DFT results

Compound, Space group, Theory, Remark, Calculated smallest valence-to-conduction band gap at the same k-point [eV]
PbGe2Br6, "C2/m, no. 12", HSE03, "doubtful: the cells may differ in a second way, such as a distortion that only some of them made, so their differences needn't come from the stated change", 3.926